{"compound": "In2GaBi3", "space_group": "#44", "method": "PBEsol", "minimum optical phonon frequency ω_min at the Γ point (imaginary modes negative) [cm-1]": 25.17}
{"compound": "Sb2Te3", "space_group": "#166", "system": "(0001) in-plane biaxial strain of -1.5%", "method": "LDA", "minimum optical phonon frequency ω_min at the Γ point (imaginary modes negative) [cm-1]": 52.17}
{"compound": "HfSnO4", "space_group": "#65", "system": "ε_[001] = -0.5%, uniaxial", "method": "PET-OMat-S (machine-learned potential)", "minimum optical phonon frequency ω_min at the Γ point (imaginary modes negative) [cm-1]": 58.34}
{"compound": "Al3InP4", "space_group": "#38", "system": "+2.25% uniaxial deformation along [100], cell otherwise fixed", "method": "PBE", "minimum optical phonon frequency ω_min at the Γ point (imaginary modes negative) [cm-1]": 70.07, "orientationally averaged electronic relative permittivity εr,∞": 8.860}
{"compound": "CsCl-type RuAl", "system": "(001) in-plane biaxial strain of +1.2%", "method": "r2SCAN", "minimum optical phonon frequency ω_min at the Γ point (imaginary modes negative) [cm-1]": 313.8}
{"compound": "AlPO4", "space_group": "#82", "system": "(001) in-plane biaxial strain of -1.5%", "method": "r2SCAN", "minimum optical phonon frequency ω_min at the Γ point (imaginary modes negative) [cm-1]": 135.9}
{"compound": "In3GaSe4", "space_group": "#8", "system": "ε_[010] = +1.2%, uniaxial", "method": "PET-OMat-S+D3(BJ) (machine-learned potential)", "minimum optical phonon frequency ω_min at the Γ point (imaginary modes negative) [cm-1]": 38.43}
{"compound": "GaBAsSb", "space_group": "#156", "method": "PET-MAD-S 1.6 (machine-learned potential)", "remark": "doubtful: it relaxed to a cell whose proportions differ from the given one's by over 8%", "minimum optical phonon frequency ω_min at the Γ point (imaginary modes negative) [cm-1]": 29.42}
{"compound": "SnO", "space_group": "#31", "system": "-3% equibiaxial strain in (010), other strain components zero", "method": "rVV10", "minimum optical phonon frequency ω_min at the Γ point (imaginary modes negative) [cm-1]": 92.12}
{"compound": "CaMgH4", "space_group": "#11", "system": "(010) in-plane biaxial strain of -0.75%", "method": "PBE", "minimum optical phonon frequency ω_min at the Γ point (imaginary modes negative) [cm-1]": 108.1}
{"compound": "InAlPAs", "space_group": "R3m", "method": "MACE-MPA-0 (machine-learned potential)", "minimum optical phonon frequency ω_min at the Γ point (imaginary modes negative) [cm-1]": 63.16}
{"compound": "TiSnS4", "space_group": "P-3m1", "system": "+2.4% biaxial strain in the (0001) plane", "method": "LDA", "minimum optical phonon frequency ω_min at the Γ point (imaginary modes negative) [cm-1]": -29.03}
{"compound": "WCrS2Se2", "space_group": "#156", "system": "-3% equibiaxial strain in (0001), other strain components zero", "method": "PBE+D3(BJ)", "minimum optical phonon frequency ω_min at the Γ point (imaginary modes negative) [cm-1]": 36.44}
{"compound": "Nb3VO8", "space_group": "#12", "method": "SevenNet-l3i5 (machine-learned potential)", "minimum optical phonon frequency ω_min at the Γ point (imaginary modes negative) [cm-1]": -84.87}
{"compound": "CdHgSSe", "space_group": "#160", "system": "-3% equibiaxial strain in (0001), other strain components zero", "method": "Stillinger-Weber (force field)", "minimum optical phonon frequency ω_min at the Γ point (imaginary modes negative) [cm-1]": 65.63}
{"compound": "AgH", "space_group": "#186", "method": "vdW-DF", "minimum optical phonon frequency ω_min at the Γ point (imaginary modes negative) [cm-1]": 48.36}
{"compound": "CO2", "space_group": "#155", "method": "PET-OMAD-S (machine-learned potential)", "minimum optical phonon frequency ω_min at the Γ point (imaginary modes negative) [cm-1]": -228.0}
{"compound": "KAg2PS4", "space_group": "#121", "method": "LDA", "minimum optical phonon frequency ω_min at the Γ point (imaginary modes negative) [cm-1]": 13.77}
{"compound": "rutile FeF2", "method": "PBE", "minimum optical phonon frequency ω_min at the Γ point (imaginary modes negative) [cm-1]": 83.95}
{"compound": "Sn2HfRuO6", "space_group": "#225", "method": "MACE-MPA-0 (machine-learned potential)", "minimum optical phonon frequency ω_min at the Γ point (imaginary modes negative) [cm-1]": -156.8}
{"compound": "Ca2ZnO2Cl2", "space_group": "#139", "method": "PET-OMAD-S (machine-learned potential)", "minimum optical phonon frequency ω_min at the Γ point (imaginary modes negative) [cm-1]": 98.10}
{"compound": "SnSi", "space_group": "#51", "method": "PBE", "minimum optical phonon frequency ω_min at the Γ point (imaginary modes negative) [cm-1]": 55.62}
{"compound": "Sr6CN2Se", "space_group": "#123", "method": "PET-OMAD-S (machine-learned potential)", "minimum optical phonon frequency ω_min at the Γ point (imaginary modes negative) [cm-1]": -159.5}
{"compound": "VW2GeSi5", "space_group": "#107", "method": "PET-OMat-S (machine-learned potential)", "minimum optical phonon frequency ω_min at the Γ point (imaginary modes negative) [cm-1]": 104.2}